Computed values

Ca2CO4 (space group Pnma, #62) by HSE -> computed least direct gap 7.12 eV, density 3.53 g/cm³, energy above competing phases 104 meV/atom
VCr2F6 (space group C2, #5) by r²SCAN+U -> computed least direct gap 1.73 eV
YCaRbF6 (space group F-43m, #216) by HSE -> computed least direct gap 8.99 eV
Cd3Cs2Se4 (space group Ibam, #72) by HSE -> computed least direct gap 2.52 eV, density 5.05 g/cm³
BiNaK2Cl6 (space group Fm-3m, #225) by HSEsol -> computed least direct gap 4.82 eV, density 2.85 g/cm³, energy above competing phases 65 meV/atom
CeLa2O5 (space group Pbam, #55) by r²SCAN -> computed least direct gap 2.26 eV
arsenic trioxide (space group P2_1, #4) by HSE -> computed least direct gap 4.80 eV; vs experiment: As2O3 (monoclinic, P21/c): band gap = 4.0 eV
CdPb2F6 (space group Immm, #71) by HSE -> computed least direct gap 5.48 eV, density 7.36 g/cm³, energy above competing phases 13 meV/atom
BeGeB2O6 (space group R-3, #148) by HSE -> computed least direct gap 6.58 eV
Hg2As2PI (space group C2/c) by HSE -> computed least direct gap 1.66 eV
Cd2SnSe4 (space group P1) by HSE -> computed least direct gap 1.50 eV
NpCrBa2O6 (space group P4/mbm, #127) by r²SCAN -> computed least direct gap 0.76 eV
Ta2Ba3RaO9 (space group P321, #150) by r²SCAN -> computed least direct gap 4.09 eV
Be6SiC4 (space group P-42m, #111) by r²SCAN -> computed least direct gap 1.57 eV
PCl4 (space group Cm, #8) by r²SCAN+D4 -> computed least direct gap 1.75 eV
Mn2LiKSi4O12 (space group C2/m, #12) by r²SCAN+U -> computed least direct gap 2.76 eV